{"formula": "NaTlCa2Br6", "sg": "R3", "xc": "r2SCAN+rVV10", "Ca–Br nearest-neighbor distance [Å]": 2.85, "Na–Br nearest-neighbor distance [Å]": 2.98, "Tl–Br nearest-neighbor distance [Å]": 3.20}
{"formula": "Ga1 In2 Ti3", "sg": "No. 65", "xc": "DFT-r2SCAN", "mean atoms-in-molecules (AIM) charge on Ti [e]": 0.88, "mean atoms-in-molecules (AIM) charge on In [e]": -0.86, "mean atoms-in-molecules (AIM) charge on Ga [e]": -0.93}
{"formula": "Br6 Fr2 K1 La1", "sg": "No. 225", "xc": "r2SCAN+rVV10", "E_form [eV/atom]": -2.10}
{"formula": "Ac3Cu2CmO8", "sg": "P4mm", "xc": "r2SCAN+U", "net magnetic moment [μB per formula unit]": 0.00}
{"formula": "Zn14GaAl", "sg": "P4/mmm", "xc": "DFT-r2SCAN", "mean atoms-in-molecules (AIM) charge on Zn [e]": -0.04, "mean atoms-in-molecules (AIM) charge on Ga [e]": -0.11, "mean atoms-in-molecules (AIM) charge on Al [e]": 0.71}
{"formula": "FeH2C8O8F12", "sg": "No. 2", "xc": "r2SCAN+U+rVV10", "elastic tensor component C11 [GPa]": 13.5, "elastic tensor component C12 [GPa]": 12.2, "elastic tensor component C13 [GPa]": 7.6, "elastic tensor component C22 [GPa]": 18.0, "elastic tensor component C23 [GPa]": 5.0, "elastic tensor component C33 [GPa]": 28.4}
{"formula": "C9H10EuNO12", "sg": "No. 2", "xc": "r2SCAN+rVV10", "elastic tensor component C11 [GPa]": 82.5, "elastic tensor component C12 [GPa]": 13.6, "elastic tensor component C13 [GPa]": 19.6, "elastic tensor component C22 [GPa]": 35.8, "elastic tensor component C23 [GPa]": 26.5, "elastic tensor component C33 [GPa]": 48.1}
{"formula": "RbYHgTe3", "sg": "Cmcm", "xc": "r2SCAN+rVV10", "average atomic basin volume of rubidium from Bader analysis [Å³]": 29.0, "average atomic basin volume of yttrium from Bader analysis [Å³]": 16.5, "average atomic basin volume of mercury from Bader analysis [Å³]": 26.5, "average atomic basin volume of tellurium from Bader analysis [Å³]": 45.7}
{"formula": "LaSc5Ru6", "sg": "Immm", "xc": "DFT-r2SCAN", "number of 5d electrons per lanthanum atom in filled states": 2.7, "occupied La 5d band center relative to the Fermi level [eV]": -2.44, "number of 4f electrons per lanthanum atom in filled states": 0.4, "occupied La 4f band center relative to the Fermi level [eV]": -1.40, "number of 3d electrons per scandium atom in filled states": 1.8, "occupied Sc 3d band center relative to the Fermi level [eV]": -1.83}
{"formula": "Ag2 In1 Sr1 Zn1", "sg": "No. 44", "xc": "DFT-r2SCAN", "elastic tensor component C44 [GPa]": 20.7, "elastic tensor component C55 [GPa]": 22.5, "elastic tensor component C66 [GPa]": 14.5}
{"formula": "As2 Ba1 Zn1", "sg": "No. 139", "xc": "r2SCAN+rVV10", "Vzz at the Ba nucleus [×10²¹ V/m²]": -3.98, "EFG asymmetry parameter η at the Ba site": 0.00, "absolute value of eQV_zz/h at the barium nucleus [MHz]": 22.7, "highest zero-field quadrupole resonance frequency of the Ba nuclei [MHz]": 11.4, "Vzz at the Zn nucleus [×10²¹ V/m²]": -0.91, "EFG asymmetry parameter η at the Zn site": 0.00}
{"formula": "Y3CrO6", "sg": "R-3", "xc": "r2SCAN+U", "Cr–O nearest-neighbor distance [Å]": 2.01, "Y–O nearest-neighbor distance [Å]": 2.22}